Computed values

Task: estimate the PBE0-D3(BJ)//ωB97X-D3(BJ) result for cleavage of the TaOBr–Br bond in gas-phase TaOBr<sub>2</sub> (remark: not checked against measurements; a ground state's spin is unsure).
Answer: bond dissociation energy at 0 K 4.54 eV

Task: estimate the ωB97M-V//ωB97X-D3(BJ) result for the gas-phase dissociation YCl3(OMe2) → YCl2(OMe2) + Cl (remark: not checked against measurements).
Answer: bond dissociation energy at 0 K 5.69 eV

Q: What does CCSD(T)//ωB97X-D3(BJ) give for the gas-phase dissociation Sn(O)Me → SnMe + O (remark: not checked against measurements)?
A: The bond dissociation energy at 0 K is 3.66 eV.

Task: estimate the r2SCAN-D4//ωB97X-D3(BJ) result for the gas-phase dissociation SbH2(vinyl) → SbH2 + C2H3 (remark: not checked against measurements).
Answer: bond dissociation energy at 0 K 2.50 eV

Task: estimate the r2SCAN-D4//ωB97X-D3(BJ) result for the gas-phase atomization of TiI to Ti + I (remark: not checked against measurements; includes a large, rough spin-orbit shift; a ground state's spin is unsure).
Answer: bond dissociation energy at 0 K 3.75 eV

Q: What does CCSD(T)//ωB97X-D3(BJ) give for the gas-phase dissociation BH2(OMe) → BH2 + OCH3 (remark: not checked against measurements)?
A: The bond dissociation energy at 0 K is 6.03 eV.

Q: What does PBE0-D3(BJ)//ωB97X-D3(BJ) give for the gas-phase dissociation Mo(MeCp)(CO)(NO) → Mo(MeCp)(CO) + NO (remark: not checked against measurements; a ground state's spin is unsure)?
A: The bond dissociation energy at 0 K is 3.35 eV.

Q: What does ωB97M-V//ωB97X-D3(BJ) give for the gas-phase dissociation SO2 → SO + O (remark: not checked against measurements)?
A: The bond dissociation energy at 0 K is 5.52 eV.

Task: estimate the B2GP-PLYP-D3(BJ)//ωB97X-D3(BJ) result for cleavage of the SiH<sub>2</sub>(NCO)–H bond in gas-phase SiH<sub>3</sub>(NCO) (remark: not checked against measurements).
Answer: bond dissociation energy at 0 K 3.83 eV

Q: What does B2GP-PLYP-D3(BJ)//ωB97X-D3(BJ) give for the gas-phase dissociation WCl4Br → WCl4 + Br (remark: not checked against measurements)?
A: The bond dissociation energy at 0 K is 2.33 eV.

Q: What does PBE0-D3(BJ)//ωB97X-D3(BJ) give for the gas-phase dissociation AlH2Et → AlH2 + C2H5 (remark: not checked against measurements)?
A: The bond dissociation energy at 0 K is 3.07 eV.

Task: estimate the B2GP-PLYP-D3(BJ)//ωB97X-D3(BJ) result for the unimolecular gas-phase decomposition of Mo(CO)4(OH2) to Mo(CO)4 + H2O (remark: not checked against measurements).
Answer: bond dissociation energy at 0 K 0.98 eV

Q: What does ωB97M-V//ωB97X-D3(BJ) give for the gas-phase dissociation Ge(vinyl)4 → Ge(vinyl)3 + C2H3 (remark: not checked against measurements)?
A: The bond dissociation energy at 0 K is 3.66 eV.

Task: estimate the B2GP-PLYP-D3(BJ)//ωB97X-D3(BJ) result for cleavage of the PtBr(CO)<sub>2</sub>–Br bond in gas-phase PtBr<sub>2</sub>(CO)<sub>2</sub> (remark: not checked against measurements).
Answer: bond dissociation energy at 0 K 2.92 eV

Task: estimate the PBE0-D3(BJ)//ωB97X-D3(BJ) result for vapor-phase ReO(NH<sub>2</sub>) splitting into neutral ReO and NH<sub>2</sub> fragments (remark: not checked against measurements; a ground state's spin is unsure; lacks the spin-orbit correction).
Answer: bond dissociation energy at 0 K 4.25 eV

Q: What does r2SCAN-D4//ωB97X-D3(BJ) give for the gas-phase dissociation AlMe3(PH3) → AlMe3 + PH3 (remark: not checked against measurements)?
A: The bond dissociation energy at 0 K is 0.45 eV.

Task: estimate the CCSD(T)//ωB97X-D3(BJ) result for the gas-phase dissociation SeI2 → SeI + I (remark: not checked against measurements).
Answer: bond dissociation energy at 0 K 1.46 eV

Q: What does ωB97M-V//ωB97X-D3(BJ) give for cleavage of the IrOBr–Br bond in gas-phase IrOBr<sub>2</sub> (remark: not checked against measurements; includes a large, rough spin-orbit shift)?
A: The bond dissociation energy at 0 K is 2.51 eV.

Q: What does r2SCAN-D4//ωB97X-D3(BJ) give for the removal of one oxygen atom from an isolated IrOCl3 molecule to leave IrCl3 (remark: not checked against measurements)?
A: The bond dissociation energy at 0 K is 4.17 eV.

Q: What does ωB97M-V//ωB97X-D3(BJ) give for cleavage of the HfH<sub>3</sub>–H bond in gas-phase HfH<sub>4</sub> (remark: not checked against measurements)?
A: The bond dissociation energy at 0 K is 3.39 eV.

Task: estimate the PBE0-D3(BJ)//ωB97X-D3(BJ) result for the gas-phase dissociation BCl2(StBu) → BCl(StBu) + Cl (remark: not checked against measurements).
Answer: bond dissociation energy at 0 K 4.86 eV

Task: estimate the r2SCAN-D4//ωB97X-D3(BJ) result for the gas-phase dissociation InMe2Ph → InMePh + CH3 (remark: not checked against measurements).
Answer: bond dissociation energy at 0 K 2.45 eV

Task: estimate the PBE0-D3(BJ)//ωB97X-D3(BJ) result for cleavage of the As(O)H–O bond in gas-phase AsO<sub>2</sub>H (remark: not checked against measurements).
Answer: bond dissociation energy at 0 K 3.54 eV

Task: estimate the B2GP-PLYP-D3(BJ)//ωB97X-D3(BJ) result for the gas-phase dissociation MoCl(PMe3) → Mo(PMe3) + Cl (remark: not checked against measurements; a ground state's spin is unsure).
Answer: bond dissociation energy at 0 K 5.09 eV